PET-OMat-S (machine-learned potential) run on CoSmSb2 (P4/nmm, No. 129), (100) surface, 4.3 Å thick film finished: surface energy σ = 0.70 J m⁻²